Compound  Symmetry  System  Functional  Remark  Result
c-silicon  -  Au_Si–In_Si complex, in its lowest form at each charge  DD-r2SCAN  -  relaxation volume (charge -1, Fermi level at the valence band top) 13.8 Å³; relaxation volume (charge -1, Fermi level at the conduction band bottom) 16.6 Å³; slope of the formation energy with tensile biaxial strain in the (001) plane (charge -1, Fermi level at the valence band top, minimum over orientations) -149 meV/%; slope of the formation energy with tensile biaxial strain in the (001) plane (charge -1, Fermi level at the valence band top, maximum over orientations) -88 meV/%; slope of the formation energy with tensile strain under uniaxial stress along [110] (charge -1, Fermi level at the valence band top, minimum over orientations) -152 meV/%; slope of the formation energy with tensile strain under uniaxial stress along [110] (charge -1, Fermi level at the valence band top, maximum over orientations) 12 meV/%
wurtzite gallium nitride  P63mc, #186  Cd_Ga–P_N complex, in its lowest form at each charge  DD-r2SCAN  the pair may not be bound; not checked against measurements  relaxation volume (charge -1, Fermi level at the valence band top) 22.2 Å³; relaxation volume (charge -1, Fermi level at the conduction band bottom) 16.1 Å³; slope of the formation energy with tensile biaxial strain in the (001) plane (charge -1, Fermi level at the valence band top) -452 meV/%; slope of the formation energy with tensile strain under uniaxial stress along [100] (charge -1, Fermi level at the valence band top) -152 meV/%
monoclinic ZrO2  P21/c  Ge on Zr's site next to Ta on Zr's site, in its lowest form at each charge  DFT (r2SCAN)  not checked against measurements  relaxation volume (charge -1, Fermi level at the valence band top) 4.4 Å³; relaxation volume (charge -1, Fermi level at the conduction band bottom) 4.3 Å³; slope of the formation energy with tensile biaxial strain in the (001) plane (charge -1, Fermi level at the valence band top) -75 meV/%; slope of the formation energy with tensile strain under uniaxial stress along [100] (charge -1, Fermi level at the valence band top) -70 meV/%
zinc-blende cadmium telluride  -  Sn_Cd, in its lowest form at each charge  hybrid DFT (HSE06)  not checked against measurements  relaxation volume (charge +2, Fermi level at the valence band top) 17.5 Å³; relaxation volume (charge +2, Fermi level at the conduction band bottom) 45.0 Å³; slope of the formation energy with tensile biaxial strain in the (001) plane (charge +2, Fermi level at the valence band top) -30 meV/%; slope of the formation energy with tensile strain under uniaxial stress along [110] (charge +2, Fermi level at the valence band top) -15 meV/%
cubic scandium oxide  -  W_i, in the lowest form on its migration path  hybrid DFT (HSE06)  not checked against measurements  relaxation volume (charge +2, Fermi level at the valence band top) 13.7 Å³; relaxation volume (charge +2, Fermi level at the conduction band bottom) 16.3 Å³
hexagonal silicon carbide  P63mc, #186  C_i at the Si-terminated core of the 90° Shockley partial of a basal-plane dislocation, 4H polytype, Burgers vector 1/3⟨1-100⟩, line along ⟨11-20⟩, glide plane (0001), core structure: glide set, with the single-period reconstruction, one defect per 12.3 Å of line  DFT (r2SCAN)  -  relaxation volume (in the bulk, charge 0) 13.3 Å³
monoclinic HfO2  P21/c  S on O's site next to Sc on Hf's site, in its lowest form at each charge  hybrid DFT (HSE06)  not checked against measurements  relaxation volume (charge +3, Fermi level at the valence band top) 6.4 Å³; relaxation volume (charge +3, Fermi level at the conduction band bottom) 6.6 Å³; slope of the formation energy with tensile biaxial strain in the (001) plane (charge +3, Fermi level at the valence band top) -210 meV/%; slope of the formation energy with tensile strain under uniaxial stress along [100] (charge +3, Fermi level at the valence band top) 14 meV/%
rhombohedral perovskite lanthanum aluminate  -  Mg_Al–Sr_La complex, in its lowest form at each charge  DD-r2SCAN  rough, as the host's stress is far from linear; the pair may not be bound; not checked against measurements  relaxation volume (charge -2, Fermi level at the valence band top) 7.8 Å³; relaxation volume (charge -2, Fermi level at the conduction band bottom) 10.5 Å³; slope of the formation energy with tensile biaxial strain in the (001) plane (charge -2, Fermi level at the valence band top) -146 meV/%; slope of the formation energy with tensile strain under uniaxial stress along [100] (charge -2, Fermi level at the valence band top, minimum over orientations) -48 meV/%; slope of the formation energy with tensile strain under uniaxial stress along [100] (charge -2, Fermi level at the valence band top, maximum over orientations) -27 meV/%
cassiterite (tin dioxide)  -  N_O–Zn_Sn complex, in its lowest form at each charge  hybrid DFT (HSE06)  not checked against measurements  relaxation volume (charge +2, Fermi level at the valence band top) 6.4 Å³; relaxation volume (charge +2, Fermi level at the conduction band bottom) 24.0 Å³
zinc-blende gallium arsenide  -  Cr_Ga, in its lowest form at each charge  DD-r2SCAN  -  relaxation volume (charge -1, Fermi level at the valence band top) 3.5 Å³; relaxation volume (charge -1, Fermi level at the conduction band bottom) -14.7 Å³; slope of the formation energy with tensile biaxial strain in the (001) plane (charge -1, Fermi level at the valence band top, minimum over orientations) -80 meV/%; slope of the formation energy with tensile biaxial strain in the (001) plane (charge -1, Fermi level at the valence band top, maximum over orientations) 12 meV/%; slope of the formation energy with tensile strain under uniaxial stress along [110] (charge -1, Fermi level at the valence band top, minimum over orientations) -39 meV/%; slope of the formation energy with tensile strain under uniaxial stress along [110] (charge -1, Fermi level at the valence band top, maximum over orientations) 6 meV/%
zinc-blende indium phosphide  F-43m, #216  Be_In–Sn_In complex, in its lowest form at each charge  DD-r2SCAN  -  relaxation volume (charge 0) -24.2 Å³; slope of the formation energy with tensile biaxial strain in the (001) plane (charge 0, minimum over orientations) 96 meV/%; slope of the formation energy with tensile biaxial strain in the (001) plane (charge 0, maximum over orientations) 102 meV/%; slope of the formation energy with tensile strain under uniaxial stress along [110] (charge 0, minimum over orientations) 47 meV/%; slope of the formation energy with tensile strain under uniaxial stress along [110] (charge 0, maximum over orientations) 50 meV/%
zinc-blende ZnSe  F-43m, #216  In_Zn–V_Se complex, in its lowest form at each charge  hybrid DFT (HSE06)  not checked against measurements  relaxation volume (charge -1, Fermi level at the valence band top) -14.1 Å³; relaxation volume (charge -1, Fermi level at the conduction band bottom) -25.7 Å³; slope of the formation energy with tensile biaxial strain in the (001) plane (charge -1, Fermi level at the valence band top, minimum over orientations) -3 meV/%; slope of the formation energy with tensile biaxial strain in the (001) plane (charge -1, Fermi level at the valence band top, maximum over orientations) 147 meV/%; slope of the formation energy with tensile strain under uniaxial stress along [110] (charge -1, Fermi level at the valence band top, minimum over orientations) -9 meV/%; slope of the formation energy with tensile strain under uniaxial stress along [110] (charge -1, Fermi level at the valence band top, maximum over orientations) 79 meV/%
zinc-blende GaP  F-43m  Si on Ga's site next to Si on Ga's site, in its lowest form at each charge  DFT (r2SCAN)  not checked against measurements  relaxation volume (charge +1, Fermi level at the valence band top) -5.4 Å³; relaxation volume (charge +1, Fermi level at the conduction band bottom) -8.5 Å³; slope of the formation energy with tensile biaxial strain in the (001) plane (charge +1, Fermi level at the valence band top, minimum over orientations) -53 meV/%; slope of the formation energy with tensile biaxial strain in the (001) plane (charge +1, Fermi level at the valence band top, maximum over orientations) 77 meV/%; slope of the formation energy with tensile strain under uniaxial stress along [110] (charge +1, Fermi level at the valence band top, minimum over orientations) -91 meV/%; slope of the formation energy with tensile strain under uniaxial stress along [110] (charge +1, Fermi level at the valence band top, maximum over orientations) 39 meV/%
monoclinic intermetallic AuAl  P21/m, #11  O_i–V_Al complex, vacancy on the 2e Al site whose nearest neighbor is Au at 2.59 Å, cell with β = 92°  DFT (r2SCAN)  only metastable, as the same atoms are lower as a pair  relaxation volume (240-site supercell) 4.9 Å³; distance from the defect atom to the nearest Al atom 1.72 Å; distance from the O defect atom to the center of the vacant site 1.99 Å; Bader charge of the O defect atom -1.61 e
low quartz (silica)  -  Hf_Si–Cu_i complex, in its lowest form at each charge  hybrid DFT (HSE06)  not checked against measurements  relaxation volume (charge +2, Fermi level at the valence band top) 14.8 Å³; relaxation volume (charge +2, Fermi level at the conduction band bottom) 48.4 Å³
sinoite (disilicon dinitride oxide)  -  P_Si–P_Si complex, in its lowest form at each charge  hybrid DFT (HSE06)  not checked against measurements  relaxation volume (charge -2, Fermi level at the valence band top) 11.1 Å³; relaxation volume (charge -2, Fermi level at the conduction band bottom) -7.5 Å³; slope of the formation energy with tensile biaxial strain in the (001) plane (charge -2, Fermi level at the valence band top) -179 meV/%; slope of the formation energy with tensile strain under uniaxial stress along [100] (charge -2, Fermi level at the valence band top) -31 meV/%
hexagonal lanthanum oxide  -  F_O–V_O complex, in its lowest form at each charge  DD-r2SCAN  the spin is unsure; not checked against measurements  relaxation volume (charge -2, Fermi level at the valence band top) 8.9 Å³; relaxation volume (charge -2, Fermi level at the conduction band bottom) 7.9 Å³
alpha-alumina  R-3c, #167  La_Al–Y_Al complex, in its lowest form at each charge  hybrid DFT (HSE06)  not checked against measurements  relaxation volume (charge +1, Fermi level at the valence band top) 29.7 Å³; relaxation volume (charge +1, Fermi level at the conduction band bottom) 37.9 Å³
ordered Hf0.5Zr0.5O2  Pc, #7  F_O–Sr_Hf complex, an ordered alloy, in its lowest form at each charge  hybrid DFT (HSE06)  not checked against measurements  relaxation volume (charge -3, Fermi level at the valence band top) 16.4 Å³; relaxation volume (charge -3, Fermi level at the conduction band bottom) 11.1 Å³
zinc-blende ZnS  F-43m, #216  Ag_Zn–H_i complex, in its lowest form at each charge  DD-r2SCAN  the pair may not be bound; not checked against measurements  relaxation volume (charge -2, Fermi level at the valence band top) 12.9 Å³; relaxation volume (charge -2, Fermi level at the conduction band bottom) -6.9 Å³; slope of the formation energy with tensile biaxial strain in the (001) plane (charge -2, Fermi level at the valence band top, minimum over orientations) -52 meV/%; slope of the formation energy with tensile biaxial strain in the (001) plane (charge -2, Fermi level at the valence band top, maximum over orientations) -50 meV/%; slope of the formation energy with tensile strain under uniaxial stress along [110] (charge -2, Fermi level at the valence band top, minimum over orientations) -39 meV/%; slope of the formation energy with tensile strain under uniaxial stress along [110] (charge -2, Fermi level at the valence band top, maximum over orientations) -12 meV/%
tetragonal hafnium silicate  I41/amd, #141  S_i, in the lowest form on its migration path  DFT-PBEsol  not checked against measurements  relaxation volume (charge +2, Fermi level at the valence band top) 11.1 Å³; relaxation volume (charge +2, Fermi level at the conduction band bottom) 18.4 Å³
beta-gallium oxide  C2/m, #12  N_O–S_O complex, in its lowest form at each charge  DD-r2SCAN  not checked against measurements  relaxation volume (charge +1, Fermi level at the valence band top) 12.5 Å³; relaxation volume (charge +1, Fermi level at the conduction band bottom) 19.6 Å³; slope of the formation energy with tensile biaxial strain in the (001) plane (charge +1, Fermi level at the valence band top) -333 meV/%; slope of the formation energy with tensile strain under uniaxial stress along [100] (charge +1, Fermi level at the valence band top) -118 meV/%
trigonal intermetallic Ni2Al3  P-3m1, #164  Ar_i migration, at the highest saddle for diffusion within the (001) plane, Ar next to 8 Al and 4 Ni, host Al displaced off the lattice sites  DFT (r2SCAN)  rough, from a coarse k-mesh  relaxation volume 20.6 Å³
wurtzite AlN  P63mc  S on N's site next to Sc on Al's site, in its lowest form at each charge  DFT (r2SCAN)  not checked against measurements  relaxation volume (charge 0) 20.0 Å³; slope of the formation energy with tensile biaxial strain in the (001) plane (charge 0) -446 meV/%; slope of the formation energy with tensile strain under uniaxial stress along [100] (charge 0, minimum over orientations) -177 meV/%; slope of the formation energy with tensile strain under uniaxial stress along [100] (charge 0, maximum over orientations) -151 meV/%
Ni2Si  Pnma  S migration by the interstitial mechanism, at the highest saddle for diffusion within the (001) plane, S next to 4 Ni and 2 Si, host Si displaced off the lattice sites  DFT (r2SCAN)  rough, from a coarse k-mesh  relaxation volume 23.2 Å³
bixbyite indium oxide  -  Ag_In, in its lowest form at each charge  hybrid DFT (HSE06)  not checked against measurements  relaxation volume (charge 0) 1.0 Å³; slope of the formation energy with tensile biaxial strain in the (001) plane (charge 0, minimum over orientations) -38 meV/%; slope of the formation energy with tensile biaxial strain in the (001) plane (charge 0, maximum over orientations) 7 meV/%; slope of the formation energy with tensile strain under uniaxial stress along [110] (charge 0, minimum over orientations) -61 meV/%; slope of the formation energy with tensile strain under uniaxial stress along [110] (charge 0, maximum over orientations) 66 meV/%
periclase (magnesium oxide)  -  Al_Mg–V_Mg complex, in its lowest form at each charge  HSEsol  not checked against measurements  relaxation volume (charge 0) -2.9 Å³
hexagonal germanium  P63/mmc, #194  O-on-Ge substitutional defect at the (0001)-plane I3 (T2) SF, charge 0  r2SCAN (VASP)  -  relaxation volume (far from the fault) -12.6 Å³
cubic yttrium oxide  Ia-3, #206  Al_Y–O_i complex, in its lowest form at each charge  hybrid DFT (HSE06)  not checked against measurements  relaxation volume (charge 0) -6.9 Å³; slope of the formation energy with tensile biaxial strain in the (001) plane (charge 0, minimum over orientations) 40 meV/%; slope of the formation energy with tensile biaxial strain in the (001) plane (charge 0, maximum over orientations) 80 meV/%; slope of the formation energy with tensile strain under uniaxial stress along [110] (charge 0, minimum over orientations) -3 meV/%; slope of the formation energy with tensile strain under uniaxial stress along [110] (charge 0, maximum over orientations) 53 meV/%
rutile GeO2  P42/mnm  Al on Ge's site next to Al on Ge's site, in its lowest form at each charge  hybrid DFT (HSE06)  not checked against measurements  relaxation volume (charge 0) 0.9 Å³
orthorhombic dimolybdenum carbide  Pbcn, #60  S_i migration, at rest S takes a site of C and pushes that atom out, at the highest saddle for diffusion within the (010) plane, S next to 6 Mo and 2 C, host C displaced off the lattice sites  DFT (r2SCAN)  rough, from a coarse k-mesh  relaxation volume 16.3 Å³
β-silicon nitride  -  Mg_Si–P_Si complex, in its lowest form at each charge  DD-r2SCAN  not checked against measurements  relaxation volume (charge +1, Fermi level at the valence band top) 6.7 Å³; relaxation volume (charge +1, Fermi level at the conduction band bottom) 8.9 Å³